Calculations on monoclinic CaMgO<sub>4</sub> in P2<sub>1</sub>/c, #14 with r2SCAN yield a formation energy of -2.02 eV/atom.